Simulation summary

InBAsSb [Pmm2, No. 25], +1% biaxial strain in the (001) plane by PET-MAD-S 1.6 (machine-learned potential) (remark: doubtful: it relaxed to a cell whose proportions differ from the given one's by over 8%) → elastic strain energy 1.281 meV per atom, half-trace of the in-plane stress tensor (compression negative) 0.903 GPa
Sn$_3$GeSi$_3$ [Cm, No. 8], +2.25% shear strain between [001] and [010] by DFT (PBEsol) → density of electronic states g(E) within roughly 0.4 eV on either side of the Fermi level 0.088 states/eV per atom, elastic strain energy 1.760 meV per atom, shear stress component 0.965 GPa
BaSnZr2O6 [P4/mmm] by DFT (PBE) → volume 15 Å³ per atom
In5P3As2 [I-4m2], -1% uniaxial strain along [100] by MACE-MPA-0 (machine-learned potential) → elastic strain energy 0.625 meV per atom, stress along the uniaxial loading direction (positive for tension) -0.723 GPa